Calculated properties

Formula & Symmetry & Case & Functional & Remark & Result \\
\hline
Ti3S3Se2Te & P3m1 & - & TASK & - & electronic density of states near the Fermi level (within about 0.2 eV) 0.457 states/eV per atom \\
HfAuAgZn & Imm2, orthorhombic & - & r2SCAN & - & volume per atom 17 Å³ per atom \\
MgAg$_{2}$SiSe$_{4}$ & I$\bar{4}$2m, tetragonal & uniaxially strained by +3% along [001] & PBEsol & - & computed minimum direct band gap 0.700 eV \\
Ag$_{2}$ZrCl$_{6}$ & R$\bar{3}$, rhombohedral & biaxially strained by -1% in the (0001) plane & r2SCAN+D3(BJ) & - & min. optical phonon freq. at Γ (imag. as negative) 33.36 cm⁻¹ \\
cubic perovskite BaTiO$_{3}$ & - & - & SevenNet-l3i5+D3(BJ) (machine-learned potential) & - & maximum phonon frequency at Γ (simulation cell) 738.3 cm⁻¹ \\
LaZrCu$_{2}$Ga$_{2}$ & P$\bar{6}$m2, hexagonal & - & r2SCAN & - & enthalpy of formation -0.5 eV per atom \\
Cd$_{3}$Hg$_{3}$Se$_{2}$Te$_{4}$ & Cm, monoclinic & - & LDA & doubtful: it includes the strain energy of another functional's geometry & enthalpy of formation -0.3 eV per atom \\
BaCuZnIn & R3m, rhombohedral & - & TM & - & computed band gap E$_{g}$ 0.0 eV \\